DFT results

With GFN1-xTB (tight binding), we obtain for GaAl2As3 in I-4m2 (+2% uniaxial strain along [001], other dimensions held) a strain energy of 2.356 meV atom⁻¹ and a longitudinal stress in uniaxial tension (+) or compression (−) of 1.672 GPa.

Calculations on rock-salt PbS (initial space group Pmmn) with DFT (LDA) yield a B<sub>0</sub> of 65 GPa. When it is measured, the bulk modulus is 59.3 GPa (galena).